Relaxed structures from a DFT study of these cases:
- C on O's site with added H near the interface of amorphous Al2O3 on amorphous InGaZn4O7
- C on O's site near the interface of amorphous Al2O3 on amorphous InGaZn4O7

They can include metastable forms and reference structures, such as a clean host or a free molecule. Learned potentials proposed many of the starting structures, and made any amorphous part.

A periodic cell (Al52CGa11HIn11O154Zn44, charge +3), relaxed in r2SCAN:
274
Lattice="11 0 0 0 11 0 0 0 25.5228" pbc="T T T"
O 2.206 0.298 0.014
Al 3.641 1.337 0.04
Zn 3.596 4.33 0.073
Zn 0.578 1.313 0.179
O 5.529 3.829 0.165
Zn 2.397 6.846 0.204
O 8.599 7.754 0.208
Al 10.703 4.567 0.35
Zn 5.116 8.634 0.4
Ga 6.668 0.485 0.533
Zn 10.564 7.878 0.458
O 7.029 9.717 0.61
In 7.593 5.823 0.677
O 3.219 8.777 0.763
Zn 8.644 2.307 1.402
O 3.009 5.574 1.439
O 6.023 7.198 1.458
O 3.955 1.873 1.707
O 10.443 1.546 1.825
O 7.774 3.962 2.06
O 10.854 4.45 2.145
O 0.823 7.598 2.14
O 6.901 1.34 2.15
In 7.752 8.441 2.154
In 5.734 3.156 2.255
Zn 4.473 6.498 2.374
Zn 1.343 5.714 2.52
Zn 2.344 8.844 2.546
O 8.667 6.575 2.591
Zn 10.643 10.876 2.744
Ga 3.057 0.928 3.018
O 9.528 9.335 3.045
O 1.662 10.656 2.987
Zn 0.341 2.763 3.17
O 4.883 4.825 3.288
In 8.965 4.782 3.628
Zn 10.471 7.648 3.553
O 3.777 7.892 3.602
O 6.962 9.599 3.69
O 4.403 10.957 3.82
Zn 6.362 0.607 3.888
O 2.159 2.361 3.867
Zn 5.21 9.02 4.34
O 5.495 2.452 4.416
O 1.932 5.436 4.416
In 3.432 3.842 4.613
O 10.231 3.364 4.729
Zn 5.819 5.691 4.746
Ga 8.654 9.981 4.686
O 10.287 0.179 4.798
O 0.948 8.427 4.892
Zn 1.113 10.375 4.95
O 9.941 6.331 5.033
Zn 2.577 7.254 5.014
O 7.593 4.947 5.283
O 6.441 7.353 5.426
O 7.636 0.335 5.511
Zn 4.312 0.54 5.674
In 0.376 4.85 5.75
Zn 9.374 1.519 5.935
Ga 8.199 6.83 5.892
O 4.647 4.672 6.048
O 8.96 8.673 5.975
O 2.423 0.198 6.154
In 6.438 3.235 6.167
O 4.966 9.669 6.221
In 10.871 8.078 6.647
Zn 1.368 1.652 6.686
O 1.809 3.533 6.665
O 3.181 7.638 6.808
Zn 5.205 7.861 6.906
Zn 6.545 10.603 7.01
O 5.387 1.369 7.089
O 8.199 2.481 7.151
Zn 2.902 9.568 7.299
O 0.544 6.205 7.411
O 10.701 1.456 7.59
O 8.672 6.784 7.733
O 0.917 9.375 7.876
Zn 4.581 5.036 7.956
O 6.176 4.009 8.207
Zn 2.288 6.773 8.265
O 5.518 6.715 8.395
Zn 4.13 1.234 8.523
Zn 9.672 2.859 8.523
Ga 1.912 3.681 8.532
Zn 6.981 2.324 8.713
O 6.725 9.524 8.673
Zn 0.12 10.934 8.707
Zn 7.217 5.633 8.774
Zn 10.175 5.722 8.853
O 3.865 10.223 8.949
O 2.54 2.062 9.105
O 3.005 5.05 9.077
In 8.562 8.453 9.072
O 0.281 3.982 9.302
O 8.708 4.471 9.29
O 9.463 10.219 9.685
Zn 5.829 7.977 9.777
O 5.633 1.558 9.916
O 2.424 7.566 10.001
O 8.452 2.06 10.163
O 10.37 7.184 10.161
Zn 5.484 10.566 10.159
O 7.524 7.139 10.34
O 1.077 0.079 10.462
In 2.559 9.59 10.491
Ga 8.35 0.322 10.771
Ga 8.346 3.797 11.013
Zn 3.382 5.26 11.078
Ga 0.968 7.189 11.081
In 2.296 1.672 11.237
Zn 0.281 4.285 11.23
Ga 5.425 2.688 11.332
Zn 10.617 9.946 11.405
O 6.932 10.37 11.404
O 3.725 3.328 11.539
O 6.577 4.119 11.451
O 5 7.656 11.594
O 3.839 10.971 11.55
O 9.55 4.984 11.781
Zn 8.89 6.939 11.752
C 4.724 6.505 11.943
O 1.104 8.79 11.974
O 0.592 2.596 12.104
O 1.478 5.647 12.052
O 9.477 0.307 12.238
O 9.293 8.66 12.598
Zn 6.314 5.44 12.93
Ga 10.105 1.827 12.957
Zn 7.643 9.569 13.043
O 5.649 1.709 13.07
O 8.566 2.891 13.089
Al 4.271 0.444 13.188
O 2.993 1.574 13.531
Zn 10.944 8.655 13.649
Zn 9.336 4.859 13.73
O 8.002 6.21 13.659
Zn 4.247 3.199 13.908
Al 1.325 5.524 13.963
O 2.959 7.534 14.147
Ga 7.112 2.421 14.154
Zn 1.493 2.616 14.165
O 2.72 4.355 14.191
O 0.093 6.839 14.186
Zn 4.839 6.926 14.322
O 6.321 8.285 14.261
O 4.247 10.09 14.309
O 6.186 4.056 14.374
O 0.004 4.234 14.396
O 10.933 1.462 14.51
O 1.173 9.847 14.629
O 7.142 10.664 14.596
H 2.634 7.031 14.942
Al 2.792 9.2 14.891
Al 7.649 7.311 15.035
Al 5.748 9.773 15.319
Al 0.25 0.089 15.508
O 7.781 1.881 15.796
O 1.64 5.879 15.854
O 9.12 7.803 15.907
O 9.653 10.426 15.94
Al 8.051 0.16 16.01
O 4.315 5.745 15.972
Al 0.034 6.836 15.98
O 4.524 3.198 16.066
Al 2.934 4.41 16.078
Al 5.945 4.739 16.077
O 1.567 3.165 16.236
Al 10.922 3.948 16.176
O 6.72 6.404 16.204
O 3.176 8.706 16.502
O 5.345 0.169 16.587
O 10.123 5.493 16.67
O 6.417 8.925 16.753
O 0.936 0.498 16.988
O 7.451 4.193 16.969
O 0.393 8.283 17
Al 9.769 9.015 17.009
Al 4.856 1.794 17.133
O 9.908 2.976 17.188
Al 1.641 1.935 17.541
Al 8.02 2.559 17.508
Al 8.635 5.334 17.634
Al 3.616 6.341 17.596
O 7.738 0.005 17.766
Al 6.463 7.463 17.837
Al 1.98 8.725 17.782
O 3.08 4.672 17.892
O 3.31 1.515 17.957
Al 6.09 10.248 18.041
O 6.186 2.397 18.181
O 5.13 6.437 18.468
O 7.827 6.593 18.57
O 2.49 7.24 18.568
O 9.508 9.431 18.697
O 1.126 2.922 18.901
O 2.231 10.061 18.867
O 8.86 1.895 19.026
Al 10.252 3.071 19.108
O 5.939 8.783 19.096
O 9.2 4.55 19.16
Al 8.966 0.139 19.263
Al 3.368 0.342 19.297
O 5.132 0.154 19.366
Al 2.538 4.143 19.502
Al 5.785 3.083 19.743
O 1.172 5.285 20.029
O 3.978 3.093 20.105
O 6.514 4.666 20.102
O 0.757 8.394 20.138
Al 10.028 8.489 20.089
Al 8.212 5.607 20.21
Al 5.255 5.895 20.164
O 10.696 0.255 20.276
Al 2.04 6.97 20.313
Al 1.202 10.141 20.442
O 9.361 6.977 20.494
O 3.596 5.572 20.613
Al 5.05 8.626 20.615
O 7.781 10.811 20.571
O 2.468 0.428 20.82
Al 6.139 0.341 20.938
O 10.582 3.029 20.938
O 3.316 8.322 20.971
O 5.941 2.072 21.172
O 5.888 7.15 21.23
Al 0.593 4.389 21.42
Al 10.771 1.433 21.686
O 9.539 9.178 21.66
O 5.308 9.967 21.69
Al 4.29 2.623 21.866
O 2.204 3.771 22.043
O 8.38 5.549 22.064
O 1.837 6.612 22.125
Al 9.037 7.298 22.219
Al 8.439 10.485 22.244
O 0.974 10.052 22.374
O 9.255 1.136 22.533
Al 3.298 5.334 22.515
Al 2.375 0.313 22.606
Al 2.97 8.073 22.741
O 3.994 1.139 22.791
O 4.735 4.093 22.811
O 6.852 0.321 22.985
O 1.09 1.608 22.955
O 10.805 4.809 22.968
O 7.649 7.929 23.048
Al 5.986 7.222 23.133
O 4.212 6.838 23.167
O 10.441 7.489 23.302
O 7.57 3.376 23.412
Al 8.975 4.568 23.361
Al 10.638 9.305 23.404
Al 5.085 10.546 23.417
O 3.274 9.837 23.503
Al 7.914 1.657 23.561
Al 0.81 6.349 23.652
Al 1.656 3.257 23.774
O 8.987 9.952 23.913
Al 6.056 4.207 24.012
O 2.311 5.095 24.105
O 5.773 8.867 24.123
O 1.925 7.867 24.201
O 6.524 5.875 24.256
Al 7.738 8.885 24.587
O 3.032 2.716 24.75
Al 2.134 9.551 25.022
O 5.072 0.394 25.111
O 0.412 3.148 25.11
O 9.095 4.731 25.14
O 0.315 9.537 25.118
O 8.027 1.461 25.287
O 0.387 6.129 25.444

A periodic cell (Al52CGa11HIn11O154Zn44, charge +1), relaxed in r2SCAN:
274
Lattice="11 0 0 0 11 0 0 0 25.5228" pbc="T T T"
Al 3.616 1.356 0.042
Zn 3.557 4.392 0.057
Zn 0.54 1.327 0.169
O 5.508 3.889 0.172
O 8.562 7.752 0.171
Al 10.666 4.578 0.366
Zn 2.244 6.96 0.387
Zn 5.084 8.634 0.386
Ga 6.646 0.493 0.504
Zn 10.512 7.908 0.455
O 7.004 9.726 0.578
In 7.548 5.809 0.676
O 3.207 8.842 0.799
Zn 8.623 2.284 1.418
O 5.995 7.199 1.431
O 2.982 5.59 1.451
O 3.954 1.861 1.704
O 10.429 1.539 1.818
O 6.873 1.349 2.112
O 7.762 3.949 2.062
O 0.886 7.585 2.103
In 7.753 8.434 2.107
O 10.843 4.454 2.16
In 5.707 3.17 2.253
Zn 4.467 6.487 2.384
Zn 1.353 5.679 2.595
O 8.637 6.562 2.559
Zn 2.39 8.861 2.634
Zn 10.74 10.864 2.733
O 9.572 9.333 2.912
Ga 3.064 0.925 3.037
O 1.688 10.644 3.043
Zn 0.336 2.736 3.163
O 4.869 4.831 3.303
Zn 10.517 7.676 3.536
In 8.96 4.776 3.616
O 3.804 7.872 3.63
O 6.981 9.601 3.617
Zn 6.306 0.593 3.824
O 2.156 2.376 3.82
O 4.397 10.939 3.819
O 5.475 2.46 4.368
Zn 5.304 8.918 4.376
O 1.964 5.428 4.455
Ga 8.691 10.025 4.546
O 10.333 0.15 4.748
O 10.207 3.318 4.715
In 3.432 3.799 4.65
Zn 5.775 5.679 4.802
O 0.966 8.354 4.87
O 9.98 6.279 4.97
Zn 2.636 7.26 5.093
Zn 1.088 10.306 5.111
O 7.71 0.448 5.299
O 7.597 4.956 5.284
O 6.404 7.356 5.408
Zn 4.3 0.425 5.707
In 0.39 4.775 5.741
O 8.971 8.642 5.729
Ga 8.181 6.873 5.771
Zn 9.464 1.552 5.87
In 6.454 3.158 6.125
O 4.663 4.619 6.066
O 2.463 0.117 6.244
O 5.15 9.703 6.165
O 1.839 3.487 6.637
In 10.779 7.929 6.594
Zn 6.723 10.752 6.838
O 3.295 7.679 6.861
Zn 1.512 1.575 6.956
O 5.401 1.373 7.051
O 8.205 2.39 7.126
Zn 5.36 8.067 7.109
O 0.589 6.115 7.392
Zn 2.785 9.502 7.506
O 10.718 1.404 7.58
O 8.802 6.868 7.604
O 0.785 9.399 7.587
Zn 4.676 5.024 7.965
O 6.253 3.942 8.153
Zn 2.353 6.699 8.222
O 5.781 6.653 8.289
Zn 7.434 5.515 8.362
O 6.881 9.64 8.39
Zn 9.717 2.793 8.501
Ga 1.988 3.717 8.504
Zn 4.216 1.097 8.568
Zn 6.963 2.223 8.696
Zn 0.1 10.816 8.677
O 2.546 1.994 8.906
Zn 10.313 5.708 8.931
O 3.933 10.147 9.04
O 3.102 5.034 9.059
In 8.432 8.445 9.079
O 8.815 4.457 9.174
O 0.376 3.927 9.345
O 9.496 10.147 9.672
O 2.238 7.647 9.833
O 5.664 1.414 9.923
Zn 5.733 10.227 9.905
O 8.5 2.051 10.103
Zn 5.825 6.73 10.192
O 10.397 7.128 10.236
O 1.181 10.862 10.332
O 7.684 7.063 10.366
Ga 8.428 0.312 10.723
In 2.87 9.406 10.789
Ga 8.306 3.807 10.883
In 2.203 1.571 11.021
Ga 1.013 7.17 11.095
Zn 0.297 4.228 11.292
Zn 3.364 5.146 11.318
O 7.032 10.306 11.312
Ga 5.387 2.509 11.371
O 6.56 3.956 11.427
Zn 10.715 9.873 11.352
O 3.657 3.168 11.507
O 4.472 8.088 11.573
C 4.69 6.53 11.682
O 3.61 0.143 11.786
O 9.523 4.873 11.754
Zn 8.99 6.918 11.81
O 0.649 2.509 12.104
O 1.443 5.623 12.095
O 1.201 8.733 12.062
O 9.563 0.29 12.176
O 9.393 8.673 12.616
Zn 6.255 5.518 12.738
Ga 10.131 1.789 12.991
Zn 7.771 9.658 13.024
O 5.662 1.643 13.11
O 8.582 2.817 13.179
Al 4.178 0.498 13.396
Zn 4.934 7.572 13.404
O 7.996 6.173 13.629
Zn 9.255 4.723 13.721
Zn 0.024 8.717 13.678
Zn 4.26 3.279 14.023
Al 1.317 5.556 14.021
O 3.17 1.65 14.147
Ga 7.066 2.456 14.171
Zn 1.522 2.629 14.2
O 0.169 6.916 14.239
O 3.126 7.417 14.22
O 6.477 8.413 14.175
O 6.114 4.127 14.309
O 2.701 4.419 14.255
O 10.986 4.233 14.365
O 4.253 9.992 14.389
O 0.036 1.366 14.476
O 7.212 10.755 14.604
O 1.277 9.776 14.787
H 3.464 6.785 14.928
Al 7.644 7.294 14.984
Al 2.846 9.002 15.032
Al 5.825 9.842 15.294
Al 0.337 0.077 15.569
O 7.787 1.961 15.835
O 9.07 7.912 15.859
Al 8.109 0.254 16.021
Al 5.829 4.842 16.033
O 1.347 5.668 16.032
O 4.183 5.802 16.009
Al 10.91 6.889 15.989
O 9.693 10.491 15.962
O 4.577 3.323 16.18
Al 0.032 4.18 16.205
Al 2.914 4.428 16.169
O 6.702 6.462 16.204
O 1.588 3.153 16.26
O 5.35 0.244 16.57
O 9.889 5.591 16.566
O 3.121 8.43 16.659
O 6.303 8.955 16.741
O 7.328 4.245 16.963
Al 9.711 9.072 17.012
O 0.889 0.517 17.099
O 0.309 8.285 17.065
Al 4.859 1.855 17.152
O 9.98 3.139 17.187
Al 8.011 2.676 17.503
Al 1.617 1.974 17.563
Al 8.489 5.405 17.595
Al 3.526 6.496 17.56
O 7.732 10.972 17.749
Al 6.388 7.512 17.82
Al 1.868 8.679 17.897
O 3.299 1.545 17.962
O 3.047 4.761 17.957
Al 6.06 10.289 18.016
O 6.202 2.395 18.236
O 5.037 6.545 18.482
O 7.738 6.65 18.596
O 2.38 7.21 18.673
O 9.484 9.464 18.712
O 8.892 1.914 18.94
O 1.126 2.958 18.944
O 2.223 10.063 18.887
Al 10.242 3.147 19.058
O 9.097 4.582 19.123
O 5.93 8.846 19.108
Al 8.947 0.172 19.237
Al 3.336 0.372 19.292
O 5.099 0.187 19.358
Al 2.503 4.193 19.525
Al 5.748 3.119 19.757
O 3.945 3.121 20.124
O 6.448 4.714 20.109
O 1.111 5.309 20.086
Al 5.186 5.942 20.143
Al 9.992 8.518 20.091
Al 8.153 5.651 20.195
O 0.719 8.435 20.159
O 10.674 0.278 20.29
Al 1.991 6.976 20.379
O 9.332 7.002 20.487
Al 1.175 10.173 20.457
Al 5.015 8.662 20.608
O 7.769 10.873 20.566
O 3.551 5.591 20.659
O 2.443 0.455 20.827
Al 6.112 0.371 20.905
O 10.513 3.059 20.924
O 3.29 8.345 21.011
O 5.908 2.096 21.187
O 5.843 7.181 21.225
Al 0.544 4.381 21.444
Al 10.733 1.469 21.673
O 9.508 9.201 21.664
O 5.284 10.009 21.679
Al 4.25 2.64 21.871
O 2.165 3.778 22.056
O 8.355 5.571 22.056
O 1.81 6.65 22.171
Al 9.02 7.314 22.216
Al 8.415 10.515 22.239
O 0.949 10.073 22.389
O 9.229 1.163 22.537
Al 3.265 5.346 22.537
Al 2.339 0.334 22.616
O 3.953 1.161 22.804
O 4.694 4.1 22.831
Al 2.958 8.082 22.784
O 6.833 0.335 22.997
O 1.048 1.632 22.956
O 10.766 4.822 22.986
O 7.622 7.952 23.025
Al 5.96 7.234 23.115
O 4.193 6.836 23.188
O 10.426 7.509 23.303
O 7.535 3.396 23.407
Al 8.938 4.594 23.364
Al 10.612 9.325 23.405
Al 5.058 10.569 23.407
O 3.248 9.853 23.515
Al 7.886 1.68 23.557
Al 0.799 6.363 23.689
Al 1.628 3.278 23.79
O 8.963 9.97 23.91
Al 6.025 4.229 24.009
O 2.26 5.098 24.112
O 5.739 8.878 24.104
O 6.521 5.89 24.229
O 1.921 7.873 24.259
Al 7.704 8.899 24.565
O 3.008 2.746 24.769
Al 2.116 9.575 25.04
O 5.045 0.417 25.095
O 0.381 3.166 25.121
O 9.059 4.732 25.145
O 0.289 9.556 25.123
O 8.014 1.477 25.277
O 2.173 0.327 25.519
O 0.326 6.147 25.456

A periodic cell (Al52CGa11HIn11O154Zn44, charge +4, net moment 1 μB), relaxed in r2SCAN:
274
Lattice="11 0 0 0 11 0 0 0 25.5228" pbc="T T T"
Zn 3.551 4.248 0.09
Zn 2.508 6.782 0.073
Zn 0.583 1.308 0.199
O 5.468 3.704 0.156
Al 10.697 4.56 0.312
O 8.649 7.809 0.28
Zn 5.144 8.679 0.43
Ga 6.671 0.499 0.512
Zn 10.604 7.859 0.52
O 7.057 9.735 0.626
In 7.628 5.878 0.694
O 3.235 8.755 0.752
Zn 8.644 2.322 1.374
O 3.022 5.569 1.402
O 6.048 7.241 1.489
O 3.916 1.909 1.654
O 10.437 1.548 1.835
O 7.76 3.972 2.024
O 6.897 1.356 2.133
O 10.853 4.448 2.113
In 5.717 3.156 2.242
O 0.808 7.611 2.171
In 7.762 8.476 2.217
Zn 4.475 6.513 2.34
Zn 1.347 5.73 2.458
Zn 2.329 8.859 2.515
O 8.672 6.584 2.611
Zn 10.603 10.899 2.799
Ga 3.033 0.952 2.956
O 1.644 10.675 2.965
Zn 0.36 2.774 3.158
O 9.512 9.345 3.192
O 4.895 4.846 3.263
In 8.996 4.763 3.557
Zn 10.492 7.672 3.586
O 3.776 7.909 3.568
O 4.404 10.987 3.735
O 2.172 2.394 3.831
O 6.966 9.602 3.777
Zn 6.401 0.606 3.855
Zn 5.135 9.115 4.272
O 5.429 2.452 4.419
O 1.93 5.471 4.372
In 3.435 3.88 4.596
O 10.249 3.407 4.715
Zn 5.84 5.732 4.697
O 10.302 0.23 4.845
Ga 8.682 10.015 4.833
O 0.981 8.493 4.897
Zn 1.141 10.455 4.942
Zn 2.593 7.271 4.986
O 9.946 6.401 5.053
O 7.606 4.887 5.199
O 7.644 0.434 5.492
O 6.554 7.333 5.457
Zn 4.314 0.707 5.555
In 0.396 4.895 5.731
Zn 9.405 1.639 5.931
Ga 8.228 6.639 5.888
O 4.668 4.733 6.013
O 2.461 0.288 6.115
In 6.433 3.265 6.16
O 4.936 9.741 6.162
O 9.027 8.845 6.314
O 1.823 3.604 6.649
In 0 8.127 6.678
Zn 1.433 1.703 6.791
O 3.225 7.676 6.761
Zn 5.257 7.923 6.838
Zn 6.475 10.764 6.944
O 5.356 1.476 7.04
O 8.205 2.563 7.163
Zn 3.029 9.649 7.201
O 0.609 6.235 7.403
O 10.705 1.539 7.58
O 8.695 6.633 7.682
Zn 4.615 5.167 7.903
O 1.062 9.416 7.932
O 6.193 4.123 8.187
Zn 2.358 6.862 8.259
O 5.517 6.846 8.401
Zn 4.14 1.359 8.488
Ga 1.901 3.796 8.512
Zn 9.681 2.901 8.582
In 8.479 8.585 8.56
O 6.693 9.696 8.562
Zn 0.092 10.966 8.612
Zn 7.007 2.483 8.765
Zn 7.24 5.69 8.83
Zn 10.2 5.721 8.851
O 3.882 10.336 8.911
O 2.482 2.11 8.982
O 3.05 5.115 9.054
O 0.307 4.043 9.37
O 8.707 4.486 9.422
O 9.441 10.182 9.53
Zn 5.926 8.168 9.708
O 5.605 1.671 9.91
O 2.583 7.613 10.014
O 8.463 2.051 10.129
O 10.549 7.144 10.128
O 7.631 7.326 10.114
Zn 5.387 10.698 10.177
In 2.478 9.672 10.334
O 0.985 0.129 10.391
Ga 8.303 0.278 10.579
Zn 3.334 5.252 11.038
In 2.209 1.731 11.103
Ga 8.351 3.781 11.141
Ga 1.108 7.216 11.068
Zn 10.557 9.858 11.238
Zn 0.246 4.381 11.344
O 6.885 10.364 11.305
Ga 5.354 2.746 11.369
Zn 8.991 7.006 11.448
O 3.718 0.083 11.498
O 3.632 3.35 11.463
O 6.548 4.143 11.483
O 5.083 7.584 11.576
O 9.502 5.089 11.882
C 4.846 6.47 11.921
O 1.111 8.846 11.915
O 0.499 2.574 12.011
O 9.367 0.205 12.135
O 1.575 5.693 12.065
O 9.303 8.62 12.481
Ga 10.03 1.741 12.826
O 8.501 2.801 12.919
Zn 7.846 9.777 12.922
Zn 6.473 5.49 12.966
O 5.583 1.724 13.095
Al 4.15 0.453 13.158
O 2.942 1.649 13.579
Zn 10.884 8.682 13.568
H 3.769 5.248 13.824
Zn 9.625 5.359 13.83
O 7.955 6.325 13.822
Al 1.557 5.88 14.048
O 2.707 7.374 14.028
Ga 7.116 2.516 14.089
Zn 1.339 2.599 14.08
Zn 4.247 2.985 14.161
O 0.284 4.329 14.246
O 3.091 4.674 14.206
O 0.033 6.886 14.244
O 4.128 10.048 14.202
O 10.811 1.428 14.412
O 6.156 4.118 14.399
O 5.911 7.998 14.553
O 1.069 9.842 14.567
O 7.07 10.366 14.574
Al 2.639 9.071 14.66
Zn 4.295 7.182 15.141
Al 7.483 7.337 15.212
Al 5.577 9.65 15.329
Al 0.2 0.114 15.462
O 7.707 1.784 15.683
Al 7.966 0.06 15.906
O 9.602 10.431 15.899
O 1.871 3.092 16.011
O 1.463 5.678 16.035
Al 10.843 6.857 16.024
O 9.064 7.834 15.981
O 4.616 3.169 16.142
Al 0.275 4.208 16.089
Al 6.007 4.628 16.163
Al 3.053 4.36 16.281
O 4.362 5.677 16.317
O 3.202 8.683 16.3
O 9.89 5.412 16.408
O 6.899 6.224 16.46
O 5.263 0.078 16.561
O 6.447 8.859 16.82
O 0.899 0.486 16.938
O 7.44 3.936 17.03
O 0.391 8.267 16.99
Al 9.793 9.068 16.999
Al 4.722 1.681 17.167
O 10.757 3.036 17.246
Al 1.418 2.041 17.488
Al 7.712 2.223 17.539
Al 8.482 5.297 17.537
O 7.643 0.137 17.692
Al 2.043 8.688 17.662
O 3.175 1.492 17.911
Al 3.696 6.132 17.994
Al 6.534 7.465 18.026
Al 6.062 10.224 18.045
O 3.105 4.503 18.09
O 6.039 2.274 18.251
O 2.52 7.241 18.555
O 9.013 1.887 18.743
O 5.216 6.459 18.708
O 7.901 6.578 18.694
O 9.454 9.441 18.671
O 2.195 9.997 18.8
Al 10.368 3.12 19.023
O 9.241 4.524 19.012
O 1.258 2.763 19.146
Al 3.258 0.338 19.244
O 6.024 8.813 19.187
O 5.043 0.112 19.328
Al 9.04 0.169 19.253
Al 2.519 3.983 19.729
Al 5.754 3.037 19.803
O 1.172 5.3 20
Al 9.964 8.394 20.03
O 6.561 4.576 20.129
O 0.702 8.388 20.128
O 3.991 2.979 20.225
Al 8.342 5.52 20.189
O 10.664 0.262 20.27
Al 1.958 6.995 20.307
Al 5.346 5.82 20.367
Al 1.149 10.11 20.412
O 9.576 6.804 20.546
O 7.783 10.937 20.501
O 3.65 5.499 20.662
Al 5.047 8.578 20.652
O 2.442 0.326 20.808
Al 6.103 0.293 20.862
O 10.471 3.097 20.916
O 3.308 8.277 20.963
O 5.993 2.01 21.211
O 5.906 7.151 21.346
Al 0.484 4.473 21.392
O 9.294 9.079 21.509
Al 10.748 1.491 21.642
O 5.321 9.946 21.684
Al 4.387 2.542 21.942
O 2.101 3.826 21.976
O 8.311 5.539 22.046
O 1.812 6.613 22.115
Al 9.017 7.302 22.207
Al 8.44 10.499 22.189
O 0.906 10.025 22.377
O 9.249 1.146 22.502
Al 3.262 5.314 22.518
Al 2.343 0.271 22.586
Al 2.952 8.055 22.737
O 3.986 1.075 22.804
O 4.725 4.059 22.834
O 1.085 1.61 22.883
O 6.877 0.269 23.014
O 10.742 4.851 22.969
O 4.181 6.817 23.215
Al 5.977 7.208 23.23
O 7.675 7.816 23.195
O 10.43 7.53 23.288
O 7.544 3.362 23.429
Al 8.921 4.582 23.358
Al 5.097 10.517 23.413
Al 7.914 1.642 23.547
Al 10.68 9.302 23.507
O 3.255 9.807 23.486
Al 0.766 6.362 23.643
Al 1.614 3.243 23.714
O 9.026 9.939 23.853
Al 6.034 4.171 24.06
O 2.277 5.076 24.088
O 5.768 8.867 24.137
O 1.889 7.872 24.19
O 6.465 5.837 24.351
Al 7.79 8.897 24.614
O 2.997 2.691 24.673
Al 2.152 9.541 25.034
O 5.072 0.376 25.108
O 0.383 3.127 25.071
O 9.079 4.752 25.132
O 0.332 9.542 25.191
O 8.053 1.446 25.275
O 0.393 6.125 25.442
O 2.211 0.295 25.518
Al 3.643 1.339 25.511
